Simulation summary

amorphous InGaZnO4 with 6.9 OH per nm², reaction HfCl4 → HfCl3* + Cl* at a full inhibitor layer of (dimethylamino)trimethylsilane (bound by SiMe3(NMe2) + H* → SiC3H9* + C2H7N; 3.4 per nm²), less one molecule per cell,, 1.16 nm² cell, gas at 10 Pa / transition-state theory on ωB97M-V//r²SCAN+rVV10 (remark: not checked against measurements; from a constrained structure, not a true saddle; one patch of a glass that a learned potential made; the slab has a lower form; the top may be a constrained point on the way into the layer; with estimated vibrations) / Arrhenius activation energy of the reaction from the adsorbed state at 250 °C 0.05 eV / log10(k/s⁻¹) from the adsorbed state at 250 °C 11.6 / lg(k_rev/s⁻¹), T = 250 °C -2.6 / log10 of the site-normalised forward rate (s⁻¹) at 250 °C, reverse step neglected 3.5
bare (110) face of tungsten, reaction MoO2Cl2 → MoOCl2* + O* at a full inhibitor layer of acetylacetone (enol) (bound by Hacac → C5H7O2* + ½ H2; 2.7 per nm²), 1.48 nm² slab cell, gas phase at 10 Pa / transition-state theory on r²SCAN+rVV10 (remark: not checked against measurements; from a constrained structure, not a true saddle; the rate leaves out the wait in a deeper state, so may be far too fast; the top may be a constrained point on the way into the layer; with estimated vibrations) / Arrhenius activation energy of the reaction from the adsorbed state at 400 °C 0.43 eV / log10 of the frequency factor for reaction of the adsorbed molecule in s⁻¹ at 400 °C 12.2 / log10(k/s⁻¹) from the adsorbed state at 400 °C 9.0 / lg(k_rev/s⁻¹), T = 400 °C -10.3 / log10 of the reactive sticking probability at 400 °C -3.7
bare TiN(100), reaction [C4H9S]* + Ru(EtCp)(dmpd) → dmpd* + [C4H9S]Ru(EtCp) (Ru(EtCp)(dmpd) = (2,4-dimethylpentadienyl)(ethylcyclopentadienyl)ruthenium) at a full inhibitor layer of butanethiol (bound by BuSH → C4H9S* + ½ H2; 5.6 per nm²), less one molecule per cell,, 1.78 nm² cell, gas at 10 Pa / transition-state theory on optB88-vdW//r²SCAN+rVV10 (remark: not checked against measurements; from a constrained structure, not a true saddle; its electronic state is in doubt; the reference layer relaxed to a lower form; with estimated vibrations) / Arrhenius activation energy of the reaction from the adsorbed state at 250 °C 5.80 eV / log10(k/s⁻¹) from the adsorbed state at 250 °C -42.3
bare (111) face of copper, reaction HfCp2Me2 → Hf(C5H5)2Me* + Me* (HfCp2Me2 = bis(cyclopentadienyl)dimethylhafnium), 0.88 nm² slab cell, gas phase at 10 Pa / transition-state theory on optB88-vdW//r²SCAN+rVV10 (remark: r2SCAN+rVV10 missed its lab check on sticking probabilities; a lower path may exist; with estimated vibrations) / Arrhenius activation energy of the reaction from the adsorbed state at 250 °C 0.96 eV / log10(k/s⁻¹) from the adsorbed state at 250 °C 2.3 / lg(k_rev/s⁻¹), T = 250 °C 5.7 / log10 of the site-normalised forward rate (s⁻¹) at 250 °C, reverse step neglected -3.3